## Zn5AuY2 (No. 11)
DFT-r2SCAN results
density of states within about 0.4 eV of the Fermi level: 0.499 states/eV per atom

## α-Pa, substitutional Y dopant, 1-in-32 replacement
DFT-r2SCAN results
density of states within about 0.4 eV of the Fermi level: 2.035 states/eV per atom

## Mo2TiHfN2 (No. 6), neutral Mo antisite on the Hf site, supercell of 24 atoms
optB88-vdW results
density of states within about 0.4 eV of the Fermi level: 0.540 states/eV per atom

## D03-ordered AlFe3, Pt atom occupying a Fe lattice site (next to 4 Al and 4 Fe), x_Pt = 8.33%
DFT-PBEsol results
density of states within about 0.4 eV of the Fermi level: 0.843 states/eV per atom
spin polarisation near the Fermi level: -23.97 %
net spin moment of the cell: 21.88 μB
largest spin moment on one atom: 2.412 μB

## Sr2CuO2Cl2 (I4/mmm), S substituting for Cl, 1 in 10
BEEF-vdW results
density of states within about 0.4 eV of the Fermi level: 0.167 states/eV per atom

## AlAuCa (No. 157), neutral Au antisite on the Ca site, supercell of 27 atoms
DFT-PBEsol results
density of states within about 0.4 eV of the Fermi level: 0.508 states/eV per atom

## Sc4RuCo (I422)
AM05 results
density of states within about 0.4 eV of the Fermi level: 1.042 states/eV per atom

## Fe4Nb5Si4 (No. 87)
DFT-r2SCAN results
density of states within about 0.4 eV of the Fermi level: 0.633 states/eV per atom